Compound & Space group & Case & Method & Remark & E$_{form}$ [eV] \\
\hline
ordered Hf$_{0.5}$Zr$_{0.5}$Se$_{1.5}$Te$_{0.5}$ & Pm & neutral tellurium vacancy (next to 2 Hf and 1 Zr), 24-atom cell, from the pure elements & DFT-LDA & doubtful: it includes the strain energy of another functional's geometry & 3.05 \\